Simulation summary

r²SCAN predicts that oxygen-vacancy–fluorine complex near the interface of an amorphous Hf₀.₅Zr₀.₅O₂ film on amorphous SiO₂ (a-Hf₀.₅Zr₀.₅O₂ side of interface 1, d = 0.3 Å) (remark: one site in one model; includes a wider rearrangement of the stack; its depth differs with its charge; not checked against measurements) has a binding energy relative to interstitial F 4.8 Å into amorphous SiO₂, bound positive, Fermi level at the amorphous Hf₀.₅Zr₀.₅O₂ conduction band edge of 2.04 eV.